Calculated properties

gas-phase protolysis Cu(acac)2 + (CH3)2NNH2 → Cu(CH3N(CH3)NH)(acac) + Hacac, Hacac: acetylacetone (enol), acac: acetylacetonate
functional: ωB97X-D3(BJ)
Cu-N distance (new bond, first product): 1.90 Å
Mayer bond order between the newly bonded Cu and N atoms in the first product: 0.66
partial atomic charge (Hirshfeld) on Cu in product 1: 0.32 e
newly formed H–O bond distance in product 2: 1.01 Å
Mayer bond order of the second product's new hydrogen–oxygen bond: 0.86